| Crystal | Case | Theory | Remark | Vertical transition level relative to the valence band maximum of Al$_{0.25}$Ga$_{0.75}$N, q = 0 → -1 [eV] | Lattice relaxation energy following the vertical 0 → -1 transition [eV] | Vertical transition level relative to the valence band maximum of Al$_{0.25}$Ga$_{0.75}$N, q = -1 → 0 [eV] | Lattice relaxation energy following the vertical -1 → 0 transition [eV] | Mass-weighted displacement ΔQ between charge states 0 and -1 [amu^½ Å] |
|---|---|---|---|---|---|---|---|---|
| N vacancy near the interface of Si$_{3}$N$_{4}$ on the polar faces of Al$_{0.25}$Ga$_{0.75}$N | depth 5.9 Å in Al$_{0.25}$Ga$_{0.75}$N, interface 2 = N-polar (000-1) Al$_{0.25}$Ga$_{0.75}$N meeting Si$_{3}$N$_{4}$, 2 Al + 2 Ga nearest neighbours | hybrid DFT (HSE06) | one site in one model; this method missed its lab check; includes rebonding | 4.30 | 0.72 | 1.34 | 2.24 | 9.2 |
| N on O's site near the interface of SiO2 on the polar faces of Al0.25Ga0.75N | 2.1 Å into the amorphous SiO2 from interface 2, the N face, (000-1), of Al0.25Ga0.75N against SiO2, at a site bonded to 1 Ga + 1 Si | hybrid DFT (HSE06) | one site in one model; this method missed its lab check; includes rebonding | 4.44 | 2.25 | 1.05 | 1.15 | 14.0 |